At the PET-OMAD-S (machine-learned potential) level, Na3Li5O4 (P-43m, no. 215) (remark: doubtful: the cell and its end members may not have kept one structure) shows an energy of mixing from Li2O and Na2O in the Fm-3m structure of 134.6 meV/atom. According to GGA-PBE, NaLi3O2 (Pn-3m) (remark: doubtful: the cell and its end members may not have kept one structure) has an energy of mixing from Li2O and Na2O in the Fm-3m structure of 134.1 meV/atom.